Relaxed structures from a DFT study of these cases, among others:
- the reaction HF(g) → HF(surface, split or whole) on fluorinated bixbyite In2O3(111), with 3.4 bridging F per nm², after adsorbing 0.6 HF per nm²
- the removal of one surface atom as InF3(g) on fluorinated bixbyite In2O3(111), with 3.4 bridging F per nm², after adsorbing 0.6 HF per nm²
- the reaction HF(g) → HF(surface, split or whole) on fluorinated bixbyite In2O3(111), with 3.4 bridging F per nm², after adsorbing 1.1 HF per nm²
- the removal of one surface atom as InF3(g) on fluorinated bixbyite In2O3(111), with 3.4 bridging F per nm², after adsorbing 1.1 HF per nm²
- the removal of one surface atom as H2O(g) on fluorinated bixbyite In2O3(111), with 3.4 bridging F per nm², after adsorbing 1.1 HF per nm²
- the reaction HF(g) → HF(surface, split or whole) on fluorinated bixbyite In2O3(111), with 3.4 bridging F per nm², after adsorbing 2.3 HF per nm²
- the removal of one surface atom as InF3(g) on fluorinated bixbyite In2O3(111), with 3.4 bridging F per nm², after adsorbing 2.3 HF per nm²
- the removal of one surface atom as H2O(g) on fluorinated bixbyite In2O3(111), with 3.4 bridging F per nm², after adsorbing 2.3 HF per nm²

They can include metastable forms and reference structures, such as a clean host or a free molecule. Learned potentials proposed many of the starting structures, and made any amorphous part.

The starting surface (F12In48O66), relaxed in r2SCAN+rVV10 with the first 43 atoms held:
126
Lattice="14.3236 0 0 -7.1618 12.4046 0 0 0 28" pbc="T T F"
F 4.151 0.143 2.001
F 12.12 3.526 2
F 5.206 8.733 2
F -0.077 6.39 2.285
F 1.662 9.144 2.285
F -1.592 9.274 2.285
O 3.451 6.006 2.653
O -3.689 6.41 2.653
O 0.23 12.391 2.653
O 8.844 3.03 2.839
O 5.36 3.228 2.839
O 7.274 6.145 2.839
O 10.521 0.148 2.889
O 2.026 3.216 2.889
O 8.93 9.039 2.889
In -1.907 5.341 3.19
In 3.485 8.084 3.189
In -1.586 11.382 3.19
In 3.672 1.929 3.34
In 7.034 1.99 3.258
In 10.812 2.217 3.339
In 9.079 5.097 3.258
In 5.366 5.315 3.258
In 6.993 8.256 3.339
In -0.003 8.269 3.433
In 1.715 5.209 3.535
In -3.512 8.311 3.536
In 1.789 11.287 3.535
In 0.351 2.24 3.654
In -5.401 10.977 3.654
In 5.042 11.591 3.654
O 1.878 0.639 3.798
O 12.827 1.309 3.797
O 6.772 10.455 3.797
O -0.246 4.362 4.107
O 3.502 10.012 4.106
O -3.265 10.432 4.107
O 5.278 0.785 4.202
O 11.001 4.179 4.202
O 5.2 7.438 4.201
O -1.668 7.31 4.318
O 1.661 7.307 4.317
O -0.001 10.191 4.318
O 7.312 2.246 5.329
O 5.448 4.946 5.329
O 8.719 5.21 5.329
O 10.553 1.845 5.535
O 3.48 2.339 5.536
O 7.445 8.218 5.535
O 1.934 4.873 5.707
O -3.912 8.29 5.707
O 1.97 11.644 5.707
O 0.293 2.021 5.833
O -5.561 11.137 5.833
O 5.26 11.649 5.833
In 2.059 0.867 6.153
In 5.42 1.286 6.209
In 12.538 1.352 6.153
In 10.496 4.052 6.209
In 5.562 7.065 6.209
In 6.88 10.184 6.153
In 0 4.138 6.312
In -3.582 10.332 6.312
In 3.574 10.337 6.312
In 7.159 4.134 6.369
In 8.758 1.205 6.464
In 3.823 4.215 6.464
In 1.782 6.921 6.471
In 8.897 6.983 6.465
In -2.063 7.397 6.471
In 0.272 10.489 6.471
O -0.296 6.25 6.789
O 1.894 9.025 6.789
O -1.605 9.533 6.789
O -1.927 3.396 6.931
O 5.18 9.039 6.931
O -3.261 12.372 6.931
O 6.878 0.046 7.127
O 10.841 5.935 7.127
O 3.759 6.422 7.126
O 5.598 3.041 7.38
O 8.886 3.328 7.38
O 6.993 6.033 7.38
O 1.662 0.966 8.297
O 12.652 0.958 8.296
O 7.163 10.479 8.297
O 9.125 0.846 8.465
O 0.255 3.93 8.516
O 3.329 4.076 8.465
O 9.024 7.48 8.465
O -3.888 10.216 8.516
O 3.626 10.661 8.516
O 1.487 6.97 8.827
O -1.873 7.629 8.827
O 0.378 10.209 8.827
In -0.353 6.032 8.974
In 2.11 9.084 8.974
In -1.764 9.691 8.974
In -1.706 3.059 9.099
In 5.362 9.399 9.099
In -3.663 12.349 9.099
In 14.321 -0.001 9.162
In 7.334 0.01 9.323
In 3.5 6.045 9.322
In 10.644 6.347 9.323
In 10.841 0.182 9.443
In 1.897 2.922 9.443
In 8.741 9.298 9.444
In 8.96 2.958 9.461
In 5.24 3.163 9.461
In 7.278 6.282 9.461
O -2.024 5.055 9.747
O 3.792 8.125 9.746
O -1.775 11.627 9.746
O 7.055 2.115 9.874
O 8.96 5.054 9.874
O 5.462 5.234 9.873
O 3.668 1.841 10.005
O 10.891 2.257 10.006
O 6.919 8.305 10.006
F 0.053 1.885 10.324
F -5.56 11.412 10.324
F 5.497 11.511 10.324
F 2.176 4.75 10.639
F -4.139 8.143 10.639
F 1.956 11.915 10.639

The surface at one coverage (F13HIn48O66), relaxed in r2SCAN+rVV10 with the first 43 atoms held:
128
Lattice="14.3236 0 0 -7.1618 12.4046 0 0 0 28" pbc="T T F"
F 4.151 0.143 2.001
F 12.12 3.526 2
F 5.206 8.733 2
F -0.077 6.39 2.285
F 1.662 9.144 2.285
F -1.592 9.274 2.285
O 3.451 6.006 2.653
O -3.689 6.41 2.653
O 0.23 12.391 2.653
O 8.844 3.03 2.839
O 5.36 3.228 2.839
O 7.274 6.145 2.839
O 10.521 0.148 2.889
O 2.026 3.216 2.889
O 8.93 9.039 2.889
In -1.907 5.341 3.19
In 3.485 8.084 3.189
In -1.586 11.382 3.19
In 3.672 1.929 3.34
In 7.034 1.99 3.258
In 10.812 2.217 3.339
In 9.079 5.097 3.258
In 5.366 5.315 3.258
In 6.993 8.256 3.339
In -0.003 8.269 3.433
In 1.715 5.209 3.535
In -3.512 8.311 3.536
In 1.789 11.287 3.535
In 0.351 2.24 3.654
In -5.401 10.977 3.654
In 5.042 11.591 3.654
O 1.878 0.639 3.798
O 12.827 1.309 3.797
O 6.772 10.455 3.797
O -0.246 4.362 4.107
O 3.502 10.012 4.106
O -3.265 10.432 4.107
O 5.278 0.785 4.202
O 11.001 4.179 4.202
O 5.2 7.438 4.201
O -1.668 7.31 4.318
O 1.661 7.307 4.317
O -0.001 10.191 4.318
O 7.327 2.258 5.309
O 5.453 4.937 5.314
O 8.711 5.225 5.316
O 10.568 1.848 5.541
O 3.477 2.336 5.538
O 7.436 8.215 5.543
O 1.932 4.868 5.709
O -3.922 8.301 5.72
O 1.975 11.656 5.693
O 0.299 2.028 5.847
O 5.262 11.641 5.846
O -5.556 11.124 5.854
In 2.059 0.859 6.163
In 5.426 1.305 6.195
In 12.551 1.35 6.169
In 10.497 4.05 6.206
In 5.565 7.059 6.193
In 6.879 10.182 6.151
In 7.166 4.13 6.331
In -3.533 10.332 6.332
In 3.54 10.326 6.321
In 0.001 4.161 6.355
In 8.761 1.214 6.45
In 3.828 4.212 6.456
In 1.795 6.906 6.466
In 8.89 6.989 6.47
In -2.082 7.396 6.475
In 0.281 10.518 6.465
O -0.32 6.264 6.826
O 1.891 8.998 6.802
O -1.57 9.538 6.81
O 5.172 9.038 6.926
O -3.24 12.377 6.916
O -1.927 3.399 6.952
O 6.893 0.109 7.106
O 10.756 5.935 7.133
O 3.805 6.389 7.111
O 5.617 3.053 7.37
O 8.88 3.352 7.375
O 6.988 6.015 7.362
O 1.691 0.893 8.322
O 12.69 0.936 8.315
O 7.151 10.368 8.358
O 9.158 0.895 8.452
O 3.365 4.036 8.464
O 8.873 7.489 8.521
O -3.829 10.235 8.539
O 3.569 10.683 8.508
O 0.275 3.933 8.554
O 1.593 6.834 8.695
O -2.069 7.633 8.699
O 0.471 10.373 8.68
In 1.966 8.983 9.04
In 5.246 9.462 9.042
In -1.657 3.107 9.117
In -0.363 6.218 9.062
In -1.571 9.625 9.053
In -3.562 12.336 9.074
In 7.178 12.365 9.185
In 7.364 0.048 9.307
In 3.52 6.019 9.298
In 10.627 6.341 9.316
In 10.857 0.2 9.429
In 1.911 2.904 9.45
In 9.001 2.937 9.443
In 5.249 3.146 9.446
In 7.306 6.156 9.411
In 8.827 9.344 9.433
O -1.991 5.114 9.762
O 3.773 8.135 9.753
O -1.706 11.593 9.766
O 7.078 2.142 9.874
O 8.999 5.03 9.898
O 5.486 5.231 9.895
O 3.696 1.812 10.001
O 10.943 2.279 9.997
F -0.004 8.275 10.184
O 6.826 8.251 10.175
F 5.494 11.434 10.324
F 0.107 1.836 10.351
F -5.664 11.294 10.412
F 2.281 4.713 10.665
F -4.252 8.122 10.691
F 1.984 12.017 10.66
H 6.542 8.217 11.099

The surface at one coverage (F14H2In48O66), relaxed in r2SCAN+rVV10 with the first 43 atoms held:
130
Lattice="14.3236 0 0 -7.1618 12.4046 0 0 0 28" pbc="T T F"
F 4.151 0.143 2.001
F 12.12 3.526 2
F 5.206 8.733 2
F -0.077 6.39 2.285
F 1.662 9.144 2.285
F -1.592 9.274 2.285
O 3.451 6.006 2.653
O -3.689 6.41 2.653
O 0.23 12.391 2.653
O 8.844 3.03 2.839
O 5.36 3.228 2.839
O 7.274 6.145 2.839
O 10.521 0.148 2.889
O 2.026 3.216 2.889
O 8.93 9.039 2.889
In -1.907 5.341 3.19
In 3.485 8.084 3.189
In -1.586 11.382 3.19
In 3.672 1.929 3.34
In 7.034 1.99 3.258
In 10.812 2.217 3.339
In 9.079 5.097 3.258
In 5.366 5.315 3.258
In 6.993 8.256 3.339
In -0.003 8.269 3.433
In 1.715 5.209 3.535
In -3.512 8.311 3.536
In 1.789 11.287 3.535
In 0.351 2.24 3.654
In -5.401 10.977 3.654
In 5.042 11.591 3.654
O 1.878 0.639 3.798
O 12.827 1.309 3.797
O 6.772 10.455 3.797
O -0.246 4.362 4.107
O 3.502 10.012 4.106
O -3.265 10.432 4.107
O 5.278 0.785 4.202
O 11.001 4.179 4.202
O 5.2 7.438 4.201
O -1.668 7.31 4.318
O 1.661 7.307 4.317
O -0.001 10.191 4.318
O 7.286 2.266 5.333
O 8.736 5.208 5.325
O 5.435 4.977 5.378
O 10.534 1.822 5.526
O 3.481 2.405 5.576
O 7.46 8.197 5.574
O 1.964 4.904 5.731
O -3.9 8.274 5.711
O 1.917 11.66 5.681
O 0.29 2.014 5.803
O -5.593 11.139 5.84
O 5.273 11.648 5.82
In 2.054 0.887 6.139
In 12.542 1.339 6.131
In 5.398 1.341 6.199
In 10.48 4.005 6.193
In 5.617 7.064 6.25
In 6.877 10.169 6.158
In -0.011 4.145 6.265
In -3.573 10.342 6.274
In 3.527 10.351 6.252
In 7.167 4.142 6.363
In 8.732 1.196 6.469
In 1.763 6.974 6.483
In 8.944 6.98 6.507
In -2.006 7.396 6.494
In 0.196 10.498 6.472
In 3.813 4.275 6.6
O -0.266 6.226 6.827
O 1.836 9.08 6.803
O -1.647 9.516 6.827
O 3.897 0.001 6.871
O 12.377 3.36 6.919
O 5.151 9.072 6.858
O 6.843 0.075 7.107
O 10.865 5.903 7.065
O 3.762 6.502 7.148
O 5.571 3.081 7.432
O 8.873 3.298 7.385
O 7.145 5.999 7.405
O 1.65 0.93 8.281
O 12.695 0.883 8.265
O 0.316 3.799 8.332
O -3.947 10.304 8.379
O 3.587 10.763 8.359
O 9.085 0.822 8.481
O 7.148 10.275 8.454
O 9.176 7.487 8.603
O 3.465 4.306 8.737
O 1.498 7.1 8.811
O -1.833 7.529 8.827
O 0.202 10.23 8.812
In 1.992 9.314 9.023
In 5.22 9.469 9.003
In -3.674 12.389 9.037
In -1.629 2.954 9.068
In -0.151 5.88 9.078
F 5.729 7.35 9.058
In -1.94 9.618 9.095
In -3.476 6.147 9.194
In 7.178 12.334 9.161
In 3.473 6.41 9.329
In 0.096 12.371 9.292
In 10.836 0.169 9.405
In 1.901 2.998 9.44
In 8.977 2.881 9.46
In 5.288 3.088 9.522
In 7.566 6.248 9.492
In -5.377 9.359 9.548
O -1.863 4.921 9.748
O -1.863 11.632 9.745
O 7.078 2.011 9.906
O 9.214 4.964 9.852
O 3.623 8.489 9.905
O 3.624 1.879 9.975
O 10.928 2.195 9.983
F 0.037 1.848 10.286
O 6.214 4.821 10.295
F 5.461 11.45 10.297
F -5.545 11.445 10.358
F 1.246 4.761 10.515
F 1.995 11.618 10.502
F -3.53 8.972 10.6
O 7.644 8.146 10.708
H 5.482 5.277 10.8
F 4.094 5.82 11.162
H 7.652 8.179 11.67

The surface at one coverage (F16H4In48O66), relaxed in r2SCAN+rVV10 with the first 43 atoms held:
134
Lattice="14.3236 0 0 -7.1618 12.4046 0 0 0 28" pbc="T T F"
F 4.151 0.143 2.001
F 12.12 3.526 2
F 5.206 8.733 2
F -0.077 6.39 2.285
F 1.662 9.144 2.285
F -1.592 9.274 2.285
O 3.451 6.006 2.653
O -3.689 6.41 2.653
O 0.23 12.391 2.653
O 8.844 3.03 2.839
O 5.36 3.228 2.839
O 7.274 6.145 2.839
O 10.521 0.148 2.889
O 2.026 3.216 2.889
O 8.93 9.039 2.889
In -1.907 5.341 3.19
In 3.485 8.084 3.189
In -1.586 11.382 3.19
In 3.672 1.929 3.34
In 7.034 1.99 3.258
In 10.812 2.217 3.339
In 9.079 5.097 3.258
In 5.366 5.315 3.258
In 6.993 8.256 3.339
In -0.003 8.269 3.433
In 1.715 5.209 3.535
In -3.512 8.311 3.536
In 1.789 11.287 3.535
In 0.351 2.24 3.654
In -5.401 10.977 3.654
In 5.042 11.591 3.654
O 1.878 0.639 3.798
O 12.827 1.309 3.797
O 6.772 10.455 3.797
O -0.246 4.362 4.107
O 3.502 10.012 4.106
O -3.265 10.432 4.107
O 5.278 0.785 4.202
O 11.001 4.179 4.202
O 5.2 7.438 4.201
O -1.668 7.31 4.318
O 1.661 7.307 4.317
O -0.001 10.191 4.318
O 8.746 5.184 5.334
O 7.305 2.237 5.368
O 5.448 4.942 5.358
O 3.474 2.354 5.543
O 10.505 1.845 5.553
O 7.454 8.209 5.557
O 1.949 4.891 5.695
O -3.898 8.27 5.711
O 1.946 11.663 5.718
O 0.282 2.022 5.798
O -5.573 11.13 5.819
O 5.254 11.651 5.807
In 2.042 0.869 6.133
In 12.524 1.358 6.115
In 6.864 10.185 6.15
In 5.393 1.297 6.219
In 10.479 4.061 6.208
In 5.602 7.07 6.239
In -0.015 4.151 6.253
In -3.588 10.335 6.282
In 3.565 10.334 6.288
In 7.151 4.097 6.399
In 8.739 1.194 6.537
In 3.798 4.23 6.513
In 1.78 6.953 6.473
In 8.927 6.986 6.48
In -1.998 7.387 6.471
In 0.242 10.485 6.461
O -0.258 6.234 6.816
O 1.875 9.058 6.798
O -1.633 9.527 6.772
O -1.959 3.409 6.878
O 5.168 9.054 6.927
O -3.274 12.376 6.925
O 6.853 0.046 7.148
O 3.77 6.452 7.106
O 10.827 5.976 7.173
O 7.131 5.981 7.325
O 5.524 3.033 7.448
O 8.917 3.369 7.471
O 1.615 0.943 8.24
O 12.639 0.931 8.213
O 0.243 3.818 8.336
O 7.154 10.433 8.293
O -3.936 10.203 8.428
O 3.612 10.734 8.426
O 8.972 0.924 8.62
O 3.268 4.212 8.559
O 8.983 7.491 8.599
O 1.555 7.051 8.794
O -1.701 7.608 8.8
O 0.27 10.188 8.78
In -1.671 3.037 9.031
F 5.684 7.202 8.986
In 2.062 9.241 9.019
In -1.862 9.638 8.98
In -0.123 5.881 9.079
In 5.327 9.432 9.13
In -3.717 12.361 9.086
In 7.123 12.39 9.11
In 3.534 6.294 9.281
In -3.416 6.481 9.301
In 0.068 12.265 9.341
In 10.819 0.182 9.414
In 1.797 2.935 9.413
F 7.058 4.12 9.446
In 7.509 6.178 9.376
In 9.073 2.937 9.521
In 5.046 3.162 9.53
In 8.794 9.401 9.487
O -1.9 5.037 9.727
O -1.906 11.526 9.773
O 3.666 8.365 9.925
O 3.482 1.843 10.023
O 10.999 2.211 9.969
O 9.411 5.133 10.089
O 6.482 1.671 10.156
F -0.012 1.866 10.27
F -5.503 11.499 10.288
F 5.45 11.564 10.289
F 1.292 4.773 10.501
F -3.836 8.326 10.532
O 7.001 9.043 10.515
F 1.955 11.59 10.501
O 4.692 5.034 10.563
H 7.058 2.023 10.876
H 9.353 5.069 11.055
H 5.37 5.444 11.126
H 6.931 8.268 11.104
F 7.054 6.458 11.318
F 8.428 2.742 11.42

The surface at one coverage (F18H6In48O66), relaxed in r2SCAN+rVV10 with the first 43 atoms held:
138
Lattice="14.3236 0 0 -7.1618 12.4046 0 0 0 28" pbc="T T F"
F 4.151 0.143 2.001
F 12.12 3.526 2
F 5.206 8.733 2
F -0.077 6.39 2.285
F 1.662 9.144 2.285
F -1.592 9.274 2.285
O 3.451 6.006 2.653
O -3.689 6.41 2.653
O 0.23 12.391 2.653
O 8.844 3.03 2.839
O 5.36 3.228 2.839
O 7.274 6.145 2.839
O 10.521 0.148 2.889
O 2.026 3.216 2.889
O 8.93 9.039 2.889
In -1.907 5.341 3.19
In 3.485 8.084 3.189
In -1.586 11.382 3.19
In 3.672 1.929 3.34
In 7.034 1.99 3.258
In 10.812 2.217 3.339
In 9.079 5.097 3.258
In 5.366 5.315 3.258
In 6.993 8.256 3.339
In -0.003 8.269 3.433
In 1.715 5.209 3.535
In -3.512 8.311 3.536
In 1.789 11.287 3.535
In 0.351 2.24 3.654
In -5.401 10.977 3.654
In 5.042 11.591 3.654
O 1.878 0.639 3.798
O 12.827 1.309 3.797
O 6.772 10.455 3.797
O -0.246 4.362 4.107
O 3.502 10.012 4.106
O -3.265 10.432 4.107
O 5.278 0.785 4.202
O 11.001 4.179 4.202
O 5.2 7.438 4.201
O -1.668 7.31 4.318
O 1.661 7.307 4.317
O -0.001 10.191 4.318
O 7.254 2.252 5.333
O 8.675 5.199 5.334
O 5.411 4.951 5.361
O 7.451 8.204 5.546
O 10.544 1.841 5.561
O 3.507 2.375 5.585
O 1.954 4.882 5.733
O -3.927 8.257 5.668
O 1.943 11.654 5.707
O 0.32 2.028 5.842
O -5.545 11.143 5.814
O 5.267 11.659 5.823
In 2.081 0.86 6.116
In 6.897 10.191 6.133
In 5.425 1.322 6.213
In 12.558 1.364 6.161
In 10.468 3.989 6.229
In 5.574 7.075 6.214
In -0.001 4.183 6.35
In -3.515 10.294 6.257
In 3.576 10.343 6.29
In 7.117 4.164 6.37
In -2.069 7.369 6.44
In 8.734 1.185 6.468
In 1.768 6.949 6.462
In 8.913 6.977 6.484
In 0.238 10.453 6.468
In 3.796 4.238 6.577
O -0.287 6.263 6.82
O 1.933 9.048 6.754
O -1.596 9.498 6.797
O -1.9 3.395 6.942
O 5.199 9.045 6.929
O -3.228 12.369 6.865
O 10.781 5.874 7.055
O 6.903 0.097 7.166
O 3.789 6.394 7.169
O 8.749 3.233 7.332
O 5.574 3.073 7.487
O 6.982 6.071 7.46
O 1.754 0.962 8.306
O 12.647 0.981 8.293
O -3.934 10.16 8.326
O 7.197 10.512 8.254
O 3.645 10.702 8.446
O 0.332 3.953 8.523
O 9.12 7.439 8.536
O 9.181 0.87 8.57
O -2.074 7.512 8.59
O 3.375 4.126 8.73
O 1.538 7.07 8.664
O 0.352 10.188 8.687
F 10.556 3.902 8.979
In 2.084 9.17 8.998
In -3.642 12.138 8.963
In 0.01 0.005 9.118
In -1.631 3.135 9.137
In -0.311 6.324 9.144
In 5.399 9.451 9.08
In -3.545 6.157 9.248
In -1.833 9.445 9.244
In 3.403 6.27 9.325
In 0.153 12.17 9.287
In 1.84 2.832 9.389
In 8.816 2.768 9.381
In 8.829 9.335 9.432
In 10.917 0.084 9.485
In 5.279 3.371 9.523
F 7.308 4.244 9.514
In 7.405 6.461 9.505
F 3.859 1.654 9.786
O 3.79 8.301 9.779
O -1.826 11.468 9.761
O -1.772 5.113 9.92
O 6.876 1.745 10.047
O 6.996 8.443 10.039
O 5.37 5.707 10.087
F 0.079 1.806 10.293
F 5.562 11.411 10.303
F -5.468 11.46 10.259
F -0.378 8.195 10.376
O 11.477 1.858 10.47
F -3.694 8.875 10.544
O 9.163 5.858 10.608
F 1.958 11.674 10.564
H 6.824 1.772 11.016
H 5.279 5.612 11.047
F 2.279 5.698 10.98
H 10.886 2.283 11.117
H 9.176 5.041 11.136
F 9.219 3.094 11.326
O 2.302 3.271 11.45
F 4.973 3.394 11.517
H 2.247 4.28 11.45
H 3.258 3.107 11.63

The surface at one coverage (F20H8In48O66), relaxed in r2SCAN+rVV10 with the first 43 atoms held:
142
Lattice="14.3236 0 0 -7.1618 12.4046 0 0 0 28" pbc="T T F"
F 4.151 0.143 2.001
F 12.12 3.526 2
F 5.206 8.733 2
F -0.077 6.39 2.285
F 1.662 9.144 2.285
F -1.592 9.274 2.285
O 3.451 6.006 2.653
O -3.689 6.41 2.653
O 0.23 12.391 2.653
O 8.844 3.03 2.839
O 5.36 3.228 2.839
O 7.274 6.145 2.839
O 10.521 0.148 2.889
O 2.026 3.216 2.889
O 8.93 9.039 2.889
In -1.907 5.341 3.19
In 3.485 8.084 3.189
In -1.586 11.382 3.19
In 3.672 1.929 3.34
In 7.034 1.99 3.258
In 10.812 2.217 3.339
In 9.079 5.097 3.258
In 5.366 5.315 3.258
In 6.993 8.256 3.339
In -0.003 8.269 3.433
In 1.715 5.209 3.535
In -3.512 8.311 3.536
In 1.789 11.287 3.535
In 0.351 2.24 3.654
In -5.401 10.977 3.654
In 5.042 11.591 3.654
O 1.878 0.639 3.798
O 12.827 1.309 3.797
O 6.772 10.455 3.797
O -0.246 4.362 4.107
O 3.502 10.012 4.106
O -3.265 10.432 4.107
O 5.278 0.785 4.202
O 11.001 4.179 4.202
O 5.2 7.438 4.201
O -1.668 7.31 4.318
O 1.661 7.307 4.317
O -0.001 10.191 4.318
O 5.439 4.936 5.345
O 8.744 5.144 5.338
O 7.309 2.192 5.383
O 7.461 8.185 5.549
O 10.519 1.845 5.571
O 3.471 2.367 5.555
O 1.944 4.899 5.735
O -3.918 8.239 5.708
O 1.936 11.685 5.704
O 0.293 2.062 5.818
O -5.573 11.128 5.811
O 5.271 11.677 5.784
In 2.054 0.869 6.11
In 12.538 1.365 6.09
In 6.857 10.176 6.117
In 5.393 1.298 6.229
In 10.474 4.022 6.216
In 0.007 4.175 6.31
In 5.611 7.077 6.251
In -3.592 10.308 6.277
In 3.569 10.361 6.255
In 7.143 4.058 6.379
In -2.05 7.361 6.446
In 8.886 6.949 6.486
In 1.803 6.982 6.462
In 0.237 10.471 6.452
In 8.75 1.165 6.606
In 3.803 4.247 6.566
O -0.298 6.246 6.811
O 1.873 9.098 6.756
O 5.154 9.088 6.832
O -1.628 9.492 6.8
O -1.921 3.424 6.919
O -3.272 12.349 6.893
O 3.801 6.429 7.12
O 6.848 0.014 7.157
O 10.778 5.938 7.189
O 7.114 5.905 7.33
O 5.481 3.072 7.431
O 8.927 3.252 7.469
O 12.663 0.909 8.176
O 1.607 0.974 8.207
O 7.173 10.43 8.246
O -3.954 10.144 8.402
O 3.646 10.769 8.351
O 0.232 3.996 8.565
O 1.577 7.128 8.636
O 8.88 7.479 8.602
O 8.981 0.793 8.743
O 3.261 4.25 8.695
O -1.837 7.532 8.767
F 5.907 7.511 8.771
O 0.287 10.13 8.85
In -1.601 2.945 9.013
In -0.193 6.109 9.05
In 2.13 9.271 8.99
In -1.882 9.571 9.007
In -3.697 12.301 9.037
In 5.351 9.528 9.124
In 7.163 12.361 9.068
In 3.49 6.376 9.294
In -3.62 6.557 9.272
In -0.008 12.172 9.346
In 10.916 0.173 9.425
In 1.835 2.822 9.449
F 7.177 4.013 9.401
In 7.353 6.124 9.4
In 9.052 2.864 9.547
In 5.045 3.214 9.531
In 8.752 9.394 9.488
F 6.499 1.69 9.648
F -2.067 5.004 9.666
O -1.945 11.445 9.787
O 3.601 1.76 9.884
O 11.027 2.243 9.941
O 3.741 8.402 9.866
F 5.254 5.41 10.04
O 9.441 5.064 10.081
F -0.087 1.789 10.227
F -5.466 11.522 10.24
F 5.547 11.576 10.263
F -3.843 8.357 10.512
O 7.008 9.203 10.597
F 2.765 11.312 10.789
H 9.311 5.154 11.037
F 0.033 6.614 10.985
O 2.586 5.973 11.246
H 6.995 8.402 11.151
F 1.704 3.66 11.289
H 1.713 6.425 11.31
F 7.505 6.625 11.331
F 8.312 2.574 11.448
H 2.311 5.01 11.363
H 1.491 11.925 11.46
O 0.59 12.344 11.453
H 7.899 0.893 11.637
H 6.676 3.039 11.662
O 5.725 3.305 11.665
H 5.7 4.204 12.018
